Calculated properties

1. Ir1 Ru1 Sb2 (#11): r²SCAN+rVV10 theoretical density 12.05 g/cm³, energy relative to competing phases 88 meV atom⁻¹, E_coh 5.20 eV atom⁻¹, DOS at the Fermi level 0.20 per eV per atom
2. Ge2 Li1 Ni2 (#164): r2SCAN theoretical density 6.76 g/cm³, energy relative to competing phases 32 meV atom⁻¹, E_coh 4.02 eV atom⁻¹, DOS at the Fermi level 0.29 per eV per atom
3. B2 Cs1 Nb1 O6 (#31): r2SCAN theoretical density 3.86 g/cm³, energy relative to competing phases -12 meV atom⁻¹, E_coh 6.37 eV atom⁻¹
4. O1 Os1 P1 Pa1 (#129): r2SCAN theoretical density 12.88 g/cm³, energy relative to competing phases -90 meV atom⁻¹, E_coh 7.14 eV atom⁻¹